{"compound": "hexagonal zinc selenide", "method": "DFT-HSE06", "computed maximum gap around the Fermi energy [eV]": 2.554, "computed E_gap (HOMO-LUMO) [eV]": 2.554, "measured": "band gap 2.8 eV (wurtzite)"}